Simulation summary

compound & space group & case & theory & result & lab value \\
\hline
ordered ZnTe$_{0.75}$Se$_{0.25}$ & Pmm2 & - & HSE06+D3 & calculated band-gap energy 2.11 eV & - \\
CsGdZnTe$_{3}$ & Cmcm & - & r2SCAN+rVV10 & density 5.65 g/cc; signed distance to the hull of all other phases (positive above) -19 meV per atom; cohesion energy 3.66 eV atom⁻¹ & density = 5.679 g/cm³ (orthorhombic, 153 K, calculated from X-ray cell) \\
MgSn(AsO$_{4}$)$_{2}$ & C2/m & - & HSE & magnetic moment 0.00 μB/atom & - \\
Ag$_{8}$In$_{8}$AsTe$_{7}$Se$_{8}$ & C2 & - & HSEsol & magnetic moment 0.00 μB/atom & - \\
Ti$_{2}$CS & P6$_{3}$/mmc & - & r²SCAN & surface energy γ of the lowest-energy face in its most stable termination 1.72 J m⁻²; Φ (lowest-energy face, lowest-energy termination) 5.20 eV & - \\
Ca$_{3}$ZnMnO$_{6}$ (11$\bar{2}$0) surface & R$\bar{3}$c & - & RPBE & O adsorption energy (RPBE) 2.63 eV; Cl adsorption energy (RPBE) -0.42 eV; RPBE adsorption energy of O relative to that of Cl 3.05 eV & - \\
MgPd$_{6}$In & Fm$\bar{3}$m & - & r²SCAN & ΔH$_{f}$ -0.47 eV atom⁻¹ & - \\
Bi$_{2}$FeAlO$_{6}$ & Pc & - & HSE & calculated band-gap energy 3.17 eV & - \\
Cu$_{2}$PtGa (221) surface & P4/mmm & - & r²SCAN & electron work function 4.75 eV & - \\
K4SrU3O12 & Im-3m & In on Sr's site & the study of a defect in HSE06 (with r2SCAN's lattice and size correction) & HSE06 donor charge transition level below the conduction band minimum 1.54 eV; deepest defect energy level above the VBM or below the CBM, whichever is closer (DFT-HSE06) 1.54 eV & - \\
SrCaZn$_{2}$As$_{3}$ & C2/m & copper interstitial ($\mathrm{Cu_{i}}$) & the study of a defect (r2SCAN, against HSE06's band edges) & defect formation energy (DFE) with E$_{F}$ at the center of the band gap, under defect-favoring growth conditions 1.06 eV; formation energy of the interstitial with the Fermi level at midgap, referenced to the pure element 0.83 eV & - \\
BiTeSe$_{4}$ (20$\bar{1}$) surface & P2/m & - & r2SCAN+D3 & electron work function 4.88 eV & - \\
Ruddlesden-Popper SrLa2Al2O7 & I4/mmm & (001) surface & r²SCAN & valence band maximum below the vacuum level 4.27 eV & - \\
BaScF$_{5}$ & C2/c & - & HSE & calculated minimum direct energy gap 8.39 eV & - \\
TaNb$_{2}$B$_{4}$ (015) surface & Immm & - & GGA-PBEsol & surface energy 3.18 J m⁻² & - \\
CuAlSnS$_{4}$ (001) surface & P4$_{1}$22 & - & r²SCAN & surface energy 0.51 J m⁻² & - \\